Computed values

monoclinic zirconium(IV) oxide (space group P2_1/c, No. 14), vacancy-scandium pair (V_O–Sc_Zr), charge +2, spin 1/2, on the O site with 3 Zr at a mean 2.09 Å, about C1 symmetry, nucleus: Zr with 7 O at 2.05 to 2.36 Å, 2.36 Å from the atom with the most spin; r²SCAN on HSE06 geometries (remark: the isotropic part lacks core polarization; in a test radical the isotropic part was over 25% off the all-electron value); axial hyperfine parameter b of ⁹¹Zr (defined by A∥ = a + 2b): -0.79 MHz
ordered Hf0.5Zr0.5O2 (space group Pc, No. 7), tantalum-fluorine pair (Ta_Hf–F_O), polar orthorhombic phase, Hf and Zr in alternate (001) planes, charge -1, spin 1/2, on the O site with 2 Hf and 2 Zr at a mean 2.19 Å, about C1 symmetry, nucleus: Zr with 7 O at 2.04 to 2.31 Å, 3.17 Å from the atom with the most spin; r²SCAN on HSE06 geometries (remark: hardly checked against measurements for such a metal; this charge is never the stable one; the isotropic part lacks core polarization; in a test radical the isotropic part was over 25% off the all-electron value); axial hyperfine parameter b of ⁹¹Zr (defined by A∥ = a + 2b): -4.58 MHz
zircon (ZrSiO4), lanthanum-fluorine pair (La_Zr–F_O), charge +1, spin 1/2, about C1 symmetry, nucleus: Zr with 8 O at 2.05 to 2.31 Å, 2.11 Å from the atom with the most spin; DD-PBE0 on HSE06 geometries (remark: the defect's images may have set the spin's place; the isotropic part lacks core polarization); axial hyperfine parameter b of ⁹¹Zr (defined by A∥ = a + 2b): 0.47 MHz